DFT results

Task: estimate the r²SCAN with half a core hole result for an O atom (neighbours Ga at 1.85 Å (which has 4 O), Ga at 1.87 Å (4 O), Zn at 2.02 Å (4 O)) in InGaZnO4 (amorphous, low density, 5.53 g/cm³) (non-defective cell, melt-quench realization 2, spectrum broadened by 1 eV, photon energies calibrated using the experimental ZnO peak) (remark: such values missed their lab check; a learned potential made the glass).
Answer: onset of the O K-edge absorption (where the cross-section reaches 0.25 Mb) 532.41 eV, centroid of the O K-edge absorption (over 528 to 548 eV) 538.93 eV, peak energy of the O K-edge absorption (1st of 3 peaks) 535.8 eV, peak energy of the O K-edge absorption (2nd of 3 peaks) 540.0 eV and peak energy of the O K-edge absorption (3rd of 3 peaks) 543.1 eV